Computed values

Compound  Symmetry  Method  Result  experiment
Ta  Im-3m  DFT-PBE  bulk modulus 196 GPa  bulk modulus 200 GPa (298 K, isothermal)
orthorhombic ordered In0.2Ga0.4Al0.4Sb  Imm2  HSE06@PBE  computed smallest direct gap 0.742 eV  -